Simulation summary

When Sc2NiAs (Amm2) (-2% biaxial strain in the (001) plane) is calculated with DFT-r2SCAN, the average volume per atom is 17 A^3/atom.

We ran MN15 on RbNaMg$_2$As$_2$ (P4mm) (constrained to the KNaMg$_2$As$_2$ lattice) and found that its calculated energy gap is 2.9 eV.

When ordered Sr$_{0.25}$Ca$_{0.75}$S (P4/mmm) (uniaxial [110] strain of +1.5%, laterally clamped) is calculated with BEEF-vdW, the lowest optical phonon frequency at Γ (imaginary shown as negative) is 71.75 cm⁻¹.

We ran DFT-r2SCAN on Ti$_5$Ni$_3$ (P4/mmm) and found that its lowest optical phonon frequency at Γ (imaginary shown as negative) is 80.38 cm⁻¹.

When SnGeAs2 (I-42d) is calculated with DFT-PBEsol, the average DOS within approximately ±0.4 eV of the Fermi level is 0.348 states/eV per atom and the highest zone-center phonon frequency of the computed cell is 247.8 cm⁻¹.

We ran rVV10 on ZrSnS$_3$Te (P3m1) (remark: without LO-TO splitting) and found that its highest optical phonon frequency at Γ is 304 cm⁻¹.

We ran DFT-PBEsol on NbVFe (Imma) (under biaxial strain of +2.4% in the (010) plane, other dimensions fixed) and found that its magnetic moment is 0.3 μB per atom.

We ran DFT-HSE06 on Mg3CdO4 (Pmmm) and found that its calculated energy gap is 3.3 eV.

When KMg4Sb3 (R-3m) (+2% biaxial strain in the (0001) plane) is calculated with DFT-PBEsol, the lowest optical phonon frequency at Γ (imaginary shown as negative) is 48.30 cm⁻¹.

We ran PET-OMat-S (machine-learned potential) on Rh$_3$Sb (I4/mmm) and found that its VRH shear modulus G is 53.32 GPa, its Young's modulus E in the Hill approximation is 146.6 GPa, its elastic tensor component C$_{11}$ is 231.4 GPa, its elastic tensor component C$_{12}$ is 181.6 GPa, its elastic tensor component C$_{13}$ is 168.1 GPa and its elastic tensor component C$_{33}$ is 262.4 GPa.

When ZnP2 (I4122) is calculated with DFT-PBEsol, the formation energy per atom is -0.2 eV per atom. Measurements on ZnP2 (phase not stated) find a formation enthalpy of -101.7 kJ/mol (298 K, relative to white phosphorus).

We ran DFT-PBEsol on TaMo (Imma) and found that its formation energy per atom is -0.2 eV per atom.

We ran DFT-r2SCAN on HfPt2Se3Te3 (P3m1) (remark: doubtful: it includes the strain energy of another functional's geometry) and found that its formation energy per atom is -0.6 eV per atom.

We ran DFT-HSE06 on rubidium dibromoiodide (P6$_3$/mmc) (remark: doubtful) and found that its directionally averaged hole effective mass (harmonic mean) is 2.172 m0.

We ran r2SCAN+rVV10 on SnSeS$_4$ (P2/m) (at p = 2 GPa) and found that its lowest optical phonon frequency at Γ (imaginary shown as negative) is -69.42 cm⁻¹.

When Hf$_2$TaVC$_4$ (I4/mmm) is calculated with DFT-r2SCAN, the average DOS within approximately ±0.2 eV of the Fermi level is 0.393 states/eV per atom.

When La$_2$Ag$_2$Al (Immm) (constrained to the Ca$_2$Ag$_2$Al lattice) is calculated with DFT-PBEsol (remark: without LO-TO splitting), the highest optical phonon frequency at Γ is 287 cm⁻¹.

We ran rev-vdW-DF2 on Mg$_2$ScCu (F-43m) and found that its average volume per atom is 19 A^3/atom.

When PtNi$_2$Ga (P4/mmm) is calculated with DFT-r2SCAN, the magnetic moment is 0.2 μB per atom.

When Hf$_3$PbO$_8$ (I-42m) is calculated with DFT-HSE06, the calculated energy gap is 3.6 eV.

We ran r2SCAN+rVV10 on CaCu (Pm-3m) and found that its average DOS within approximately ±0.2 eV of the Fermi level is 0.707 states/eV per atom, its avg. Fermi velocity v$_F$ is 6.476 10⁵ m/s, its direction-averaged Drude plasma frequency is 6.591 eV and its ⟨ρλ⟩ (orientational average) is 8.697 10⁻¹⁶ Ω m².

We ran EAM (force field) on Mg5Pd (P4/mmm) (remark: doubtful: it relaxed to a cell whose proportions differ from the given one's by over 8%) and found that its B$_0$ is 44 GPa.

We ran r2SCAN+SOC on Ca$_4$Cu$_2$SbAsBi$_2$ (Cm) and found that its calculated energy gap is 0.0 eV.

When ScNi$_4$Ga (Cmmm) is calculated with SevenNet-0 (machine-learned potential), the formation energy per atom is -0.5 eV per atom.